Within DFT (PBEsol), O2SeSrZr (P4mm, tetragonal) is found to have a lowest zone-centre optic mode frequency (negative when imaginary) of 111.5 cm^-1, a mean electronic dielectric constant ε∞ of 5.281, a long-wavelength index of refraction (isotropic average) of 2.298 and a Δn (ne − no) of 0.219. Al2As3Ga2P (Fmm2, orthorhombic) (+1.5% isotropic strain within the (001) plane) was studied in r²SCAN+D4, where its lowest zone-centre optic mode frequency (negative when imaginary) equals 98.13 cm^-1, its mean electronic dielectric constant ε∞ equals 9.422 and its long-wavelength index of refraction (isotropic average) equals 3.070. LiRb2TeF (P4/mmm) was studied in DFT (PBEsol), where its lowest zone-centre optic mode frequency (negative when imaginary) equals -287.9 cm^-1. Within DFT (r2SCAN), FeGeOsRh (F-43m, cubic) is found to have a lowest zone-centre optic mode frequency (negative when imaginary) of 174.6 cm^-1. CaS2Sn (P4/nmm, tetragonal) was studied in DFT (PBEsol), where its lowest zone-centre optic mode frequency (negative when imaginary) equals 50.64 cm^-1. Within PET-OMAD-S+D3(BJ) (machine-learned potential), Al3As6Ga2In (P3m1, trigonal) (+4.5% (0001) biaxial strain, out-of-plane dimension fixed) is found to have a lowest zone-centre optic mode frequency (negative when imaginary) of 33.28 cm^-1. Within DFT (r2SCAN), FeMn4 (I4/m, tetragonal) (lattice parameters set to FeNi4 values) (remark: doubtful) is found to have a lowest zone-centre optic mode frequency (negative when imaginary) of -375.7 cm^-1. Within PET-OMat-S (machine-learned potential), Au2PSr (I-4m2, tetragonal) is found to have a lowest zone-centre optic mode frequency (negative when imaginary) of 59.53 cm^-1.